Calculated properties

Pu2AsP (space group P4/mmm) / BEEF-vdW / volume 25 Å³/atom
TaV2N (space group No. 12) / MACE-MPA-0 (machine-learned potential) / volume 12 Å³/atom